First-principles data

crystal  theory  remark  thermochemical reaction threshold ΔE(0 K) [eV]
electron-impact cracking of SiFI gas to SiF⁺ + I + 2e⁻  CCSD(T)//ωB97X-D3(BJ)  not checked against measurements  10.38
the gas-phase dissociative electron attachment e⁻ + SF5Br → SF5 + Br⁻  B2GP-PLYP-D3(BJ)//ωB97X-D3(BJ)  not checked against measurements  -1.46